Calculated properties

According to PBEsol+D3(BJ), BeZnS$_{2}$ in P-4m2, No. 115 has a formation energy of -1.0 eV/atom.